crystal, space group, case, method, remark, result
Sn4 adsorbed on single-layer 1T-HfS2, -, "lowest-lying isomer found, unreacted with the support", PBEsol, the same calculation in r2SCAN+rVV10 missed its lab check; the program warned about an electronic state, E_b = (E_slab + n E_atom − E_cluster/slab)/n 2.91 eV
freestanding (001)-oriented monoclinic Hf0.5Zr0.5O2 (P21/c) thin film with a thickness of 6 cation layers, -, "Hf and Zr in alternate planes, 2×1 cell, bare, doped with 1 Ta for Hf and 1 N for O per 53 Å² cell, dopants in the middle layers", PBEsol on r2SCAN+rVV10 geometries, not checked against measurements; its sign can depend on which middle layer the dopants took, vacuum-level shift on doping at the face where the level was initially higher minus that at the face where it was initially lower 0.20 eV
"InGaZnO4 (amorphous, quench rate = 3 K/ps)", -, hydroxyl's O at interstitial H (charge -1; with two electrons trapped on metals), LAK on r2SCAN geometries, such values missed their lab check; a learned potential made the glass; some sites may ionize in a larger cell; some sites aren't minima in HSE06; most sites include a lasting rearrangement of the glass; most sites are probably less stable than at charge +1, "absolute value of C_Q(¹⁷O), averaged over 33 sites 5.75 MHz; minimum magnitude of the ¹⁷O quadrupolar coupling constant C_Q over 33 sites 3.33 MHz; max abs(C_Q) of ¹⁷O over 33 sites 7.85 MHz; ¹⁷O C_Q magnitude std. dev. (1σ, 33 sites) 1.12 MHz; mean absolute ¹⁷O NQCC (C_Q) for the 4 sites with a first coordination shell of 1 Ga and 1 Zn 6.16 MHz; mean absolute ¹⁷O NQCC (C_Q) for the 4 sites with a first coordination shell of 2 In and 1 Zn 5.17 MHz"
ZrHfO4, P21, "Hf-site Pb (PbHf), alloy with an ordered atomic arrangement", r2SCAN, this charge state isn't settled, "Q_Bader(Pb), q = +2 2.21 e"
bond cleavage in MoO2Br2* forming MoOBr2* + O* on Si-terminated tetragonal MoSi2(112) after preadsorption of 12.1 O atoms nm⁻², -, 1.24 nm² of surface per periodic cell, r2SCAN+rVV10//rev-vdW-DF2, "the same calculation in rev-vdW-DF2 missed its lab check on clean surfaces' barriers; the layer has a lower arrangement that the search missed; the surface itself rearranges; may include a further rebuilding of the surface; any barrier to entering the layer is left out; only an estimate, as no saddle converged", transition-state energy relative to the gas-phase reactant -1.11 eV
amorphous In-Ga-Zn oxide (In:Ga:Zn = 4:1:1), -, "O atom (bonded to 3 In at 2.03 to 2.17 Å), defect-free, quenched sample 6", HSE06 on r2SCAN geometries, such values missed their lab check; a learned potential made the glass, ¹⁷O QCC (C_Q) 4.99 MHz
polar o-HfO2 co-doped on the cation sublattice with Y (6.25%) and V (6.25%), -, "σ = 0, Hf28Y2V2O64 SQS (one configuration), homogeneous P reversal through Pbcm, O anions traversing the metal planes", r2SCAN, not checked against measurements, "polarization switching barrier 150.8 meV per formula unit; energy offset of the reversed-polarization state from the starting state, without dopant migration 6.4 meV per formula unit; spontaneous polarization P_s (half the switched charge along c) 80.3 μC/cm²"
model 2 of the amorphous SiO2/amorphous InGaZnO4 heterostructure, -, In atom (bonded to 4 O at 2.05 to 2.14 Å and 1 Cl at 2.55 Å; bonded to the added Cl; 1.4 Å into the amorphous InGaZnO4 from the interface) at an O vacancy with added Cl (charge +1; 0.4 Å into the amorphous SiO2 from the interface) in a stack, r2SCAN ΔSCF on HSE06 geometries, atoms' shifts narrowly missed their lab check; one small model of the interface; includes a wider rearrangement of the stack, ΔE_B(In 3d) referenced to the average line position inside the a-InGaZnO4 layer without the defect 0.79 eV
amorphous gallium zinc oxide with an atomic Ga:Zn ratio of 1:5, -, "Zn atom (bonded to 4 O; 3.65 Å from the defect) at interstitial H (charge +1; as a hydroxyl; nearest metals Zn at 2.4 Å, Zn at 2.4 Å, Zn at 2.5 Å, Zn at 2.6 Å and Zn at 2.8 Å)", HSE06 on r2SCAN geometries, such values missed their lab check; a learned potential made the glass; includes a lasting rearrangement of the glass, ⁶⁷Zn quadrupolar coupling constant C_Q -11.2 MHz
α-cristobalite SiO2(101) surface with 4.9 single silanol groups/nm², -, "reaction O-GeH3* + NH3 → O-GeH2(NH2)* + H2 (co-reactant's ligand exchange; following O-H* + Ge2H6 → O-GeH3* + GeH4; the grafted Ge is bonded to one O of the surface; GeH3 = germyl), calculated in a cell of 1.63 square nanometers", HSE06-D3(BJ)//r2SCAN+rVV10, not checked against measurements, adsorption energy prior to reaction (negative values indicate binding) -0.71 eV; energy of the separated products relative to the separated reactants -0.31 eV; E(adsorbed products before desorption) − E(separated reactants) -0.39 eV; gaseous product desorption energy 0.07 eV
single Mn atom adsorbed on a suspended 2H-WS2 monolayer, -, -, r2SCAN+rVV10, not checked against measurements, E_f^0 referenced to α-manganese 2.64 eV
orthorhombic TiSi2, Cmcm, "free-standing (110) nanofilm (thickness 0.8 nm), 14 atomic layers, symmetric Si termination, as-cut d_12 = 0.40 Å to the subsurface Si layer", r2SCAN, -, DOS at E_F 0.554 states/(eV atom)
amorphous gallium zinc oxide with an atomic Ga:Zn ratio of 1:1, -, "O atom (bonded to 1 Ga and 2 Zn at 1.84 to 1.94 Å), melt-quench model no. 8, without defects", HSE06 on r2SCAN geometries, such values missed their lab check; a learned potential made the glass, ¹⁷O QCC (C_Q) 4.25 MHz
zinc-blende GaP, F-43m, "Ga-site Os (OsGa), S = 1/2 center, net charge 0, symmetry ~C3v", r2SCAN on HSE06 geometries, -, net unpaired spin on all gallium atoms combined 0.20 electrons; net unpaired spin on all osmium atoms combined 0.44 electrons; net unpaired spin on all phosphorus atoms combined 0.36 electrons
wurtzite GaN, P63mc, "Mn on Ga's site next to Zn on Ga's site, charge -1, spin 2, about Cs symmetry, nucleus: Mn with 4 N at 1.89 to 2.01 Å, part of the defect and with the most spin", DD-PBE0 on HSE06 geometries, "transition-metal guests' couplings missed their lab check; the orbital term is left out, and may be large", ⁵⁵Mn isotropic hyperfine coupling constant -100 MHz; dipolar part T of the ⁵⁵Mn hyperfine interaction (A∥ = a_iso + 2T) -21.0 MHz
gas-phase ligand exchange Cu(dmap)2 + SiH2I2 → Cu(dmap)I + SiH2IOCH(CH2N(CH3)2)(CH3), -, dmap: 1-dimethylamino-2-propoxide, r2SCAN-D4//ωB97X-D3(BJ), not checked against measurements, heat of reaction ΔH at 298 K -66.4 kJ/mol